DFT results

## acid dissociation [Cr(HSO4)(H2O)5]²⁺ ⇌ [Cr(SO4)(H2O)5]⁺ + H⁺ in water, ligand, in any protonation state: sulfate
LC-ωPBE-D3(BJ)/SMD//B3LYP-D4 with no outer waters and a literature proton hydration energy results
remark: the same calculation in ωB97M-V/SMD missed its lab check; the method's mean absolute error on like measurements is 4.1 log units
pKa value at 25 °C: -8.9

## acid dissociation [Cd(C2HO4)(H2O)5]⁺(aq) ⇌ [Cd(C2O4)(H2O)4](aq) + H2O + H⁺(aq), ligand, in any protonation state: oxalate
r²SCAN-D4/SMD//B3LYP-D4 with no outer waters and a literature proton hydration energy results
remark: the same calculation in ωB97M-V/SMD missed its lab check; the method's mean absolute error on like measurements is 4.0 log units
pKa value at 25 °C: 1.2